DFT results

With HSE06, we obtain for Al_Ta in an amorphous-SiO₂ stack between TaN(001) electrodes carrying 4.0×10¹⁴ additional O per cm² (site coordinated to 5 N and 1 O, 2.1 Å from the electrode's surface plane at interface 1, 8.0×10¹³ cm⁻²) (remark: one site in one model; the defect moves or rebonds away from this site; includes another atom's leaving its site; a hybrid's energy for a metal is a doubtful reference; not checked against measurements) a formation energy at the electrode's Fermi level (against fcc Al and bcc Ta) of -1.20 eV. Calculations on H interstitial in a monoclinic HfO₂(010) stack sandwiched between TiN(001) electrodes, with 3.7 more O atoms per nm² (inside the monoclinic HfO₂ film, 5.6 Å off the outer plane of electrode atoms at interface no. 1, 9.4×10¹³ defects per square centimeter) with LAK (remark: one site in one model; includes a wider rearrangement of the stack; only one void was searched; not checked against measurements) yield a ΔEf at the gate-electrode Fermi level, H₂ molecules as reference of 0.95 eV. Calculations on substitutional F_O in an a-HfO₂/a-SiO₂ stack between TiN(001) electrodes with an O excess of 1.7 nm⁻² (9.0 Å from the electrode's outer plane at interface 2 (with the amorphous SiO2) and 1.8 Å from the boundary between the oxides, in the amorphous SiO2, at a site bonded to 2 Si, 8.6×10¹³ per cm²) with LAK (remark: one site in one model; includes a wider rearrangement of the stack; a lone defect's would differ; not checked against measurements) yield a defect formation energy at the electrode Fermi level, referenced to F₂ and O₂ molecules of 1.75 eV.